DFT results

| crystal | space group | case | theory | result |
|---|---|---|---|---|
| Si2CGe | Cm | bismuth-for-germanium substitution (site 3 of 4), 1 in 8 | PET-OMAD-S (machine-learned potential) | ΔE_sub 1.81 eV |
| CrMoSi2 | P2_1 | - | PET-OMat-S (machine-learned potential) | mean atomic volume 13.4 Å3/atom |